Simulation summary

Compound; Space group; System; Theory; Remark; Result
monoclinic Fe3Co2Ni; P2/m, No. 10; -; PW91; -; magnetization M 2.1 μB per atom
hexagonal Mg2Zr3O8; P63mc, No. 186; neutral Mg_{Zr} defect, 26-atom simulation cell, with respect to the elemental phases; MACE-MPA-0 (machine-learned potential); -; defect formation enthalpy ΔHf 6.2 eV
(001) tetragonal Ru2Al3 surface; I4/mmm, No. 139; film thickness 14.4 Å; GGA-PBEsol; doubtful; DOS within ~0.2 eV of EF 0.212 states/eV per atom
orthorhombic ordered MoS0.5Te1.5; Pmc21, No. 26; two-dimensional crystal, 2-layer stack; rev-vdW-DF2; doubtful; CBM depth below vacuum 3.9 eV